GGA-PBEsol run on HfMn (Fd3̄m, No. 227), Mo at the Hf position (Mo_Hf), sublattice concentration 1/12 (remark: doubtful) finished: average DOS within approximately ±0.4 eV of the Fermi level = 1.231 states/eV per atom, spin polarization around the Fermi energy = -0.52 %, total magnetization of the cell = 0.545 μB, largest atomic spin magnetic moment = 0.757 μB
r2SCAN+D3(BJ) run on GeBiTe3 (P-31m), Sb substituting for Bi, 1 in 6 finished: substitution energy E_sub = 0.44 eV
r2SCAN meta-GGA run on ScFe₄As₂ (001) surface (P4₂/mnm, No. 136), thickness t = 9.3 Å finished: average DOS within approximately ±0.2 eV of the Fermi level = 0.735 states/eV per atom, spin polarization around the Fermi energy = -43.86 %, largest atomic spin magnetic moment = 2.783 μB
PBEsol+DMFT run on MoRu₄Ni₃ (Pmm2, No. 25), Fe at the Ru position (Fe_Ru) (next to 4 Mo, 4 Ni and 4 Ru), sublattice concentration 1/16 finished: maximum dynamically screened moment of a d shell in the paramagnetic state = 0.953 μB, maximum instantaneous local moment of a d shell = 2.035 μB
DFT-LDA run on La2Cu4GeP3 (P-4m2) finished: computed energy gap = 0.00 eV
GGA-PBEsol run on In₂Se₅ (I4/m, No. 87), neutral Se vacancy (V_Se) (3-fold site), supercell of 28 atoms, under indium-rich conditions finished: defect formation energy = 0.75 eV
r2SCAN meta-GGA run on MgZn₂S₃ (Cmc2₁, No. 36) finished: average volume per atom = 20.6 Å^3/atom
GGA-PBEsol run on D022 TaPd₃ (I4/mmm, No. 139), Ca at the Pd position (Ca_Pd) (site 2 of 2), sublattice concentration 1/27 finished: substitution energy E_sub = 2.47 eV
optB86b-vdW run on LaCo₂As₂ (101) surface (I4/mmm, No. 139), thickness t = 11.2 Å (remark: doubtful: it includes the strain energy of another functional's geometry) finished: E_surf = 1.26 J/m^2
HSE06 hybrid DFT run on MoRu₂Ni₂ (I4mm, No. 107) finished: average DOS within approximately ±0.4 eV of the Fermi level = 0.822 states/eV per atom
GGA-PBEsol run on Sc3BiTe2, (001) film, about 12 Å thick (on the ordered crystal's own axes), with Se for the outermost Te finished: mean nearest-neighbour distance = 2.800 Å, thickness between the outermost atoms = 10.32 Å, shortest interatomic distance between a substituted site and the remainder of the film = 2.686 Å
GGA-PBEsol run on Pd₈AuIn₂ (001) surface (Immm, No. 71), thickness t = 6.0 Å finished: work function Φ = 4.80 eV
HSE06+D3 run on LiOH (P4/nmm, No. 129), neutral O vacancy (V_O), 24-atom supercell finished: computed largest energy gap near the Fermi level = 5.757 eV, computed occupied-unoccupied gap = 5.757 eV
MACE-MPA-0 (machine-learned potential) run on SrRuIrSi₂ (100) surface (I4̄m2, No. 119), thickness t = 6.2 Å finished: E_surf = 1.65 J/m^2
HSE03 run on CaZn (R-3m), Al substituting for Zn, 1 in 14 finished: average DOS within approximately ±0.4 eV of the Fermi level = 0.633 states/eV per atom
rMS-RPBEl run on B2 PdCu (Pm3̄m, No. 221), Be at the Cu position (Be_Cu), sublattice concentration 1/16 (remark: doubtful: it includes the strain energy of another functional's geometry) finished: substitution energy E_sub = -1.33 eV